Calculated properties

- aqueous-phase Si–O bond scission in the SiO2 cluster model Si(OSiH3)2(OH)-OH by HF in the presence of HCl, 3 more waters included explicitly, 1 mol dm⁻³ etchant with its components already associated, proceeds associatively: PBE0-D3(BJ)/SMD//B3LYP-D4 (remark: this method missed its lab check) maximum Gibbs energy rise from the reactants or any minimum to a later transition state at 25 °C 63.9 kJ/mol, log10 k (Eyring, per bond, k in s⁻¹, 25 °C, 1 M preassociated etchant) 1.6
- aqueous cleavage of the Si-C bond of SiF3-C≡CH (a cluster model of a low-k film, as made or after a plasma) by acid hydrolysis with H3O⁺, 1 M etchant, 3 more waters treated explicitly, associative channel, distinct from the lowest-lying path found: LC-ωPBE-D3(BJ)/SMD//B3LYP-D4 (remark: this method missed its lab check; probably too high, as the hydronium must stay beside the bond) maximum Gibbs energy rise from the reactants or any minimum to a later transition state at 25 °C 130.5 kJ/mol
- aqueous Al–As oxidation reaction between H2O2 and the AlCl2(H2O)–AsH2 molecular cluster model of AlAs, stepwise oxidative pathway, 1 M etchant, 3 added explicit waters: LC-ωPBE-D3(BJ)/SMD//B3LYP-D4 (remark: this method missed its lab check; B3LYP-D4 and ωB97M-V disagree, so the saddle may be misplaced; the metal has fewer neighbors than in many solids, so may react far more easily than its film; the metal may hold too few waters; ωB97M-V's barriers on metals are below measured ones) maximum Gibbs energy rise from the reactants or any minimum to a later transition state at 25 °C 108.7 kJ/mol, log10 of the per-bond transition state theory rate in s⁻¹ at 25 °C in 1 M etchant -6.2
- aqueous-phase oxidation of Si(OH)3-H at the Si-H bond by the ClO⁻ anion, stepwise oxidative pathway, 1 M etchant, 3 added explicit waters: PBE0-D3(BJ)/SMD//B3LYP-D4 (remark: this method missed its lab check; only the oxidant's O transfer was searched, and its Cl transfer may be much faster) maximum Gibbs energy rise from the reactants or any minimum to a later transition state at 25 °C 57.2 kJ/mol, log10 of the per-bond transition state theory rate in s⁻¹ at 25 °C in 1 M etchant 2.8
- the aqueous cleavage of the Si-C bond of Si(OH)3-CF3 (a cluster model of a low-k film, as made or after a plasma) by HF2⁻, 3 further explicit waters, etchant at 1 mol/L, associative path: ωB97M-V/C-PCM//B3LYP-D4 (remark: this method missed its lab check) maximum Gibbs energy rise from the reactants or any minimum to a later transition state at 25 °C 60.8 kJ/mol, log10 of the per-bond transition state theory rate in s⁻¹ at 25 °C in 1 M etchant 2.1
- the aqueous cleavage of the Si-N bond of Si(OSiH3)(NH2)2-NHSiH3 (a cluster model of silicon oxynitride) by OH⁻ with N(CH3)4⁺, 3 further explicit waters, etchant at 1 mol/L, its parts already together, an alternative to the lowest path found, associative path: ωB97M-V/SMD//B3LYP-D4 (remark: this method missed its lab check; ωB97M-V's Si-N barriers are far below those from measured etch rates) maximum Gibbs energy rise from the reactants or any minimum to a later transition state at 25 °C 58.9 kJ/mol
- Si–C bond scission in Si(OH)3-CH3, a molecular model of low-k organosilicate glass, via acidic hydrolysis with H3O⁺ in water, microsolvated by 6 extra waters, 1 mol/L etchant, direct reaction without forming an adduct, not the most favorable path found: PBE0-D3(BJ)/SMD//B3LYP-D4 (remark: this method missed its lab check; probably too high, as the hydronium must stay beside the bond) maximum Gibbs energy rise from the reactants or any minimum to a later transition state at 25 °C 172.5 kJ/mol
- Hf-O bond breaking by H3PO4(aq) in HfO2 modeled as a HfF3-OHf(OH)3 cluster, +3 explicit H₂O, c(etchant) = 1 mol/L, metal first coordinates the entering group, alternative to the most favorable path found: PBE0-D3(BJ)/SMD//B3LYP-D4 (remark: this method missed its lab check; the metal has fewer neighbors than in many solids, so may react far more easily than its film; the metal may hold too few waters; ωB97M-V's barriers on metals are below measured ones; forms with a further bridge, which can be much lower, were left out) maximum Gibbs energy rise from the reactants or any minimum to a later transition state at 25 °C 46.2 kJ/mol
- aqueous cleavage of the Si-H bond of Si-H on the dimer of a nine-atom cage cut from Si(100) and capped with H (a cluster model of silicon) by water (helped by NH3), with 3 extra explicit water molecules and 1 M etchant, via an associative route: PBE0-D3(BJ)/SMD//B3LYP-D4 (remark: this method missed its lab check) maximum Gibbs energy rise from the reactants or any minimum to a later transition state at 25 °C 97.1 kJ/mol, log10 of the per-bond transition state theory rate in s⁻¹ at 25 °C in 1 M etchant -4.2
- the aqueous cleavage of the Si-O bond of Si(CH3)2(OH)-OSi(OH)3 (a cluster model of a low-k organosilicate) by H2PO4⁻, 3 further explicit waters, etchant at 1 mol/L, associative path: ωB97M-V/C-PCM//B3LYP-D4 (remark: this method missed its lab check; a lower path may exist) maximum Gibbs energy rise from the reactants or any minimum to a later transition state at 25 °C 116.6 kJ/mol, log10 of the per-bond transition state theory rate in s⁻¹ at 25 °C in 1 M etchant -7.6
- aqueous hydrolysis of the silicon model compound SiF3-SiH2OH at the Si-Si bond, pure water, 3 explicit water molecules added, via the associative pathway: PBE0-D3(BJ)/SMD//B3LYP-D4 (remark: this method missed its lab check) maximum Gibbs energy rise from the reactants or any minimum to a later transition state at 25 °C 93.0 kJ/mol, log₁₀(k_TST/s⁻¹) per bond (pure H₂O, 25 °C) -3.5
- aqueous cleavage of the Si-O bond of SiF3-OAl(OH)3⁻ (a cluster model of a silicate of Al) by water, extra explicit H2O: 3, medium: pure water, path: associative, not the lowest found: PBE0-D3(BJ)/SMD//B3LYP-D4 (remark: this method missed its lab check; the metal has fewer neighbors than in many solids, so may react far more easily than its film; the metal may hold too few waters; forms with a further bridge, which can be much lower, were left out) maximum Gibbs energy rise from the reactants or any minimum to a later transition state at 25 °C 50.3 kJ/mol
- aqueous oxidation of the Si-P bond of SiH2(OH)-PH2 (a cluster model of phosphorus-doped silicon) by H2O2 with HCl, 3 further explicit waters, etchant at 1 mol/L, its parts already together, a second alternative to the lowest path found, multistep oxidation: r²SCAN-D4/SMD//B3LYP-D4 (remark: this method missed its lab check) maximum Gibbs energy rise from the reactants or any minimum to a later transition state at 25 °C 48.4 kJ/mol
- the aqueous cleavage of the Si-Si bond of SiH2-SiH2 in the ring SiH2(SiH2)5 (a cluster model of amorphous silicon) by F⁻, 3 further explicit waters, etchant at 1 mol/L, associative path: ωB97M-V/C-PCM//B3LYP-D4 (remark: this method missed its lab check) maximum Gibbs energy rise from the reactants or any minimum to a later transition state at 25 °C 85.1 kJ/mol, log10 of the per-bond transition state theory rate in s⁻¹ at 25 °C in 1 M etchant -2.1
- SiF3-Ge(SiH3)3 + HO2⁻ reaction in aqueous solution (Si–Ge bond oxidation, SiGe cluster model), stepwise oxidative pathway, 1 M etchant, 3 added explicit waters: r²SCAN-D4/SMD//B3LYP-D4 (remark: this method missed its lab check; ωB97M-V's barriers for Ge and SiGe are far above those from measured etch rates) maximum Gibbs energy rise from the reactants or any minimum to a later transition state at 25 °C 18.1 kJ/mol, log10 of the per-bond transition state theory rate in s⁻¹ at 25 °C in 1 M etchant 9.6
- the aqueous cleavage of the Si-O bond of Si-OH at a bridgehead of the cage Si(OSiH2O)3SiH (a cluster model of SiO2) by water (helped by H3PO4), 3 further explicit waters, etchant at 1 mol/L, an alternative to the lowest path found, associative path: ωB97M-V/C-PCM//B3LYP-D4 (remark: this method missed its lab check) maximum Gibbs energy rise from the reactants or any minimum to a later transition state at 25 °C 92.6 kJ/mol
- HO2⁻-mediated Si–H bond oxidation of the Si model cluster SiH(SiH3)2–H in water, stepwise oxidative pathway, 1 M etchant, 2 added explicit waters: r²SCAN-D4/SMD//B3LYP-D4 (remark: this method missed its lab check) maximum Gibbs energy rise from the reactants or any minimum to a later transition state at 25 °C 39.3 kJ/mol, log10 of the per-bond transition state theory rate in s⁻¹ at 25 °C in 1 M etchant 5.9
- aqueous-phase scission of the aluminum–oxygen bond in Al(OH)2(H2O)-OAl(OH)2(H2O) (a molecular model for Al2O3) by the H2PO4⁻ ion, +3 explicit H₂O, c(etchant) = 1 mol/L, metal first coordinates the entering group, alternative to the most favorable path found: ωB97M-V/C-PCM//B3LYP-D4 (remark: this method missed its lab check; the metal has fewer neighbors than in many solids, so may react far more easily than its film; the metal may hold too few waters; ωB97M-V's barriers on metals are below measured ones; forms with a further bridge, which can be much lower, were left out) maximum Gibbs energy rise from the reactants or any minimum to a later transition state at 25 °C 35.6 kJ/mol
- aqueous-phase scission of the indium–arsenic bond in In(OH)2(H2O)-AsH2 (a molecular model for InAs) by the OH⁻ ion, with 2 extra water molecules treated explicitly, 1 mol L⁻¹ etchant, via hydrolysis: ωB97M-V/C-PCM//B3LYP-D4 (remark: this method missed its lab check; the metal has fewer neighbors than in many solids, so may react far more easily than its film; the metal may hold too few waters; ωB97M-V's barriers on metals are below measured ones) maximum Gibbs energy rise from the reactants or any minimum to a later transition state at 25 °C 110.0 kJ/mol, log10 of the per-bond transition state theory rate in s⁻¹ at 25 °C in 1 M etchant -6.5
- the aqueous cleavage of the Sn-O bond of Sn(OH)F2-OSn(OH)3 (a cluster model of SnO2) by HF with H3O⁺, 3 further explicit waters, etchant at 1 mol/L, its parts already together, a path on which the metal first binds the new group: PBE0-D3(BJ)/SMD//B3LYP-D4 (remark: this method missed its lab check; the metal has fewer neighbors than in many solids, so may react far more easily than its film; the metal may hold too few waters; ωB97M-V's barriers on metals are below measured ones; forms with a further bridge, which can be much lower, were left out) maximum Gibbs energy rise from the reactants or any minimum to a later transition state at 25 °C 75.2 kJ/mol, log10 k (Eyring, per bond, k in s⁻¹, 25 °C, 1 M preassociated etchant) -0.4
- Si-O bond breaking by HF(aq) in SiO2 modeled as a Si(OH)2F-OSi(OH)3 cluster, with 2 extra explicit water molecules and 1 M etchant, via an associative route: LC-ωPBE-D3(BJ)/SMD//B3LYP-D4 (remark: this method missed its lab check) maximum Gibbs energy rise from the reactants or any minimum to a later transition state at 25 °C 46.3 kJ/mol, log10 of the per-bond transition state theory rate in s⁻¹ at 25 °C in 1 M etchant 4.7
- aqueous scission of the silicon–nitrogen bond in SiF3-N(CH3)2 (a molecular model for SiCN) by HF in the presence of H3O⁺, 3 more waters included explicitly, 1 mol dm⁻³ etchant with its components already associated, proceeds associatively: ωB97M-V/SMD//B3LYP-D4 (remark: this method missed its lab check; ωB97M-V's Si-N barriers are far below those from measured etch rates) maximum Gibbs energy rise from the reactants or any minimum to a later transition state at 25 °C 70.8 kJ/mol, log10 k (Eyring, per bond, k in s⁻¹, 25 °C, 1 M preassociated etchant) 0.4
- the aqueous cleavage of the Si-O bond of Si(OSiH3)2(OH)-OH (a cluster model of SiO2) by F⁻ with NH4⁺, 3 further explicit waters, etchant at 1 mol/L, its parts already together, an alternative to the lowest path found, associative path: PBE0-D3(BJ)/SMD//B3LYP-D4 (remark: this method missed its lab check) maximum Gibbs energy rise from the reactants or any minimum to a later transition state at 25 °C 70.4 kJ/mol
- the aqueous cleavage of the Si-H bond of Si-H at a corner of a ten-atom cage cut from silicon and capped with H, as on a (111) face (a cluster model of silicon) by OH⁻ with N(CH3)4⁺, 3 further explicit waters, etchant at 1 mol/L, its parts already together, an alternative to the lowest path found, associative path: ωB97M-V/C-PCM//B3LYP-D4 (remark: this method missed its lab check) maximum Gibbs energy rise from the reactants or any minimum to a later transition state at 25 °C 78.8 kJ/mol